Computed values

orthorhombic PtSi, H interstitial defect by revTPSS (remark: in a cell of 16 atoms) -> E_bind (single H interstitial) -1.68 eV, ΔV_rel(H_i) 6.1 Å^3
Mn3Fe2Ge2Si [Cm], interstitial H by r2SCAN -> E_bind (single H interstitial) -0.13 eV, ΔV_rel(H_i) 1.9 Å^3, change in total cell magnetisation on addition of one hydrogen atom 0.21 μB, decrease in total magnetic moment on adding one H atom -0.21 μB
Y16Bi15Te17 [P-42m, #111], H interstitial defect by r2SCAN+rVV10 -> E_bind (single H interstitial) -0.78 eV, ΔV_rel(H_i) 7.1 Å^3, change in total cell magnetisation on addition of one hydrogen atom 0.00 μB
Ta2WC3 [P63/mmc, #194], H interstitial defect by r2SCAN -> E_bind (single H interstitial) -1.48 eV, ΔV_rel(H_i) 2.5 Å^3, change in total cell magnetisation on addition of one hydrogen atom 0.00 μB
Mo2ReGeSi5 [I4mm], interstitial H by r2SCAN (remark: in a cell of 36 atoms) -> E_bind (single H interstitial) -1.65 eV, ΔV_rel(H_i) 4.2 Å^3
Sc2V2C3 [C2/m], interstitial H by r2SCAN -> E_bind (single H interstitial) 0.90 eV, ΔV_rel(H_i) -0.5 Å^3, change in total cell magnetisation on addition of one hydrogen atom 0.00 μB
Sc2Ti6C7 [C2/m, #12], H interstitial defect by r2SCAN -> E_bind (single H interstitial) 1.36 eV, ΔV_rel(H_i) -1.1 Å^3, change in total cell magnetisation on addition of one hydrogen atom -0.90 μB
Y3Ni2 [C2/m, #12], H interstitial defect by r2SCAN -> E_bind (single H interstitial) 0.97 eV, ΔV_rel(H_i) 1.6 Å^3, change in total cell magnetisation on addition of one hydrogen atom -1.45 μB
Ni16Si31B [I-43m, #217], H interstitial defect by r2SCAN -> E_bind (single H interstitial) -0.26 eV, ΔV_rel(H_i) 5.8 Å^3, change in total cell magnetisation on addition of one hydrogen atom 0.00 μB
Nb4WC5 [I4/m, #87], H interstitial defect by r2SCAN -> E_bind (single H interstitial) -1.60 eV, ΔV_rel(H_i) 7.1 Å^3, change in total cell magnetisation on addition of one hydrogen atom 0.00 μB
TiHgGa2 [P4/mmm, #123], H interstitial defect by r2SCAN -> E_bind (single H interstitial) -0.85 eV, ΔV_rel(H_i) 3.9 Å^3, change in total cell magnetisation on addition of one hydrogen atom 0.04 μB
Na8Zr18N27 [P-3m1, #164], H interstitial defect by r2SCAN -> E_bind (single H interstitial) 1.83 eV, ΔV_rel(H_i) -0.8 Å^3, change in total cell magnetisation on addition of one hydrogen atom 0.00 μB
Ta3CrC4 [Pm-3m, #221], H interstitial defect by r2SCAN (remark: in a cell of 16 atoms) -> E_bind (single H interstitial) -1.74 eV, ΔV_rel(H_i) 3.0 Å^3
FeCoPd10 [P3m1, #156], H interstitial defect by r2SCAN -> E_bind (single H interstitial) 0.13 eV, ΔV_rel(H_i) 3.2 Å^3, change in total cell magnetisation on addition of one hydrogen atom -0.72 μB, decrease in total magnetic moment on adding one H atom 0.72 μB
L12 ScGa3 [Pm-3m, #221], H interstitial defect by r2SCAN -> E_bind (single H interstitial) -0.81 eV, ΔV_rel(H_i) 6.9 Å^3, change in total cell magnetisation on addition of one hydrogen atom 0.00 μB
LaPd [Cmcm, #63], H interstitial defect by r2SCAN -> E_bind (single H interstitial) 0.57 eV, ΔV_rel(H_i) 0.9 Å^3, change in total cell magnetisation on addition of one hydrogen atom 0.00 μB